DFT results

zinc-blende BP [F-43m, No. 216]
functional: vdW-DF3-opt2
formation energy: -0.45 eV/atom
measured: formation enthalpy = -27.6 kcal/mol (cubic, 298 K)

RhNiP [F-43m]
functional: OFR2
formation energy: -0.62 eV/atom

Nb2PtS4Se2 [P3m1]
functional: HSE06+D3(BJ)
formation energy: -0.89 eV/atom

Ag2BaSe3Sr [Cm, No. 8]
functional: r2SCAN+D3(BJ)-ATM
remark: doubtful: it includes the strain energy of another functional's geometry
formation energy: -1.39 eV/atom

Li3PTeSe3 [Cm]
functional: MACE-MPA-0 (machine-learned potential)
formation energy: -0.70 eV/atom

Br3Cl3RbScZn [P1, No. 1]
functional: DFT-HSE06
formation energy: -1.82 eV/atom

S4Se6Sn4Zr [P3m1, No. 156]
functional: rVV10
formation energy: -0.59 eV/atom

Ca2SSb2Sr2 [I4/mmm, No. 139]
functional: r2SCAN-L
formation energy: -1.51 eV/atom

GaGeNaO4 [I-4, No. 82]
functional: DFT-r2SCAN
formation energy: -2.00 eV/atom

InAl3N3As [R3m]
functional: PBEsol+D3(BJ)
remark: doubtful: it includes the strain energy of another functional's geometry
formation energy: -0.60 eV/atom

MgTiIrGa [F-43m]
functional: DFT-HSE06
formation energy: -0.71 eV/atom

ordered YTe0.5Se0.5 [P4mm, No. 99]
functional: DFT-PBEsol
formation energy: -1.57 eV/atom

V4AuC2S [P-6m2]
functional: BLYP
remark: doubtful: it includes the strain energy of another functional's geometry
formation energy: -0.58 eV/atom

ordered InSb0.5As0.5 [I-42d, No. 122]
functional: rSCAN
remark: doubtful: it includes the strain energy of another functional's geometry
formation energy: -0.30 eV/atom

Hg3PbSe2Te2 [Cm, No. 8]
functional: PET-OMat-S (machine-learned potential)
formation energy: -0.21 eV/atom

Mo2SbSn3 [Fmm2, No. 42]
functional: rSCAN
remark: doubtful: it includes the strain energy of another functional's geometry
formation energy: 0.03 eV/atom

Cd2Hg2SSeTe2 [Amm2, No. 38]
functional: optB88-vdW
formation energy: -0.37 eV/atom

CsAgCdTe2 [I-4m2]
functional: PET-OMat-S+D3(BJ) (machine-learned potential)
formation energy: -0.57 eV/atom

ordered TiSe0.5S0.5 [Imma, No. 74]
functional: PET-OMat-S (machine-learned potential)
formation energy: -1.19 eV/atom

Al2B [P-3m1]
functional: DFT-r2SCAN
formation energy: 0.02 eV/atom

WRh2Cu [I4/mmm]
functional: DFT (LDA)
formation energy: -0.15 eV/atom

Ag4In [C2/m, No. 12]
functional: PET-MAD-S 1.6 (machine-learned potential)
remark: doubtful
formation energy: -0.02 eV/atom

L12 Au3Cu
functional: SCAN
formation energy: -0.06 eV/atom
measured: Au3Cu (phase not stated): formation enthalpy = -16.1 kJ/mol (298 K)

PbSn2Se2Te [P3m1]
functional: PET-OMAD-S (machine-learned potential)
formation energy: -0.42 eV/atom